First-principles data

the Cs<sub>2</sub>MoOF<sub>5</sub>(1 0 0) surface in I4mm (12.9-Å-thick slab) was studied in r2SCAN meta-GGA, where its maximum local spin moment equals 0.534 μB.